First-principles data

## InGa (C2/m)
GGA-PBEsol results
formation energy: 0.06 eV/atom

## Cd5Se4Te (I-4m2)
PET-OMAD-S (machine-learned potential) results
volume: 29.3 Å³/atom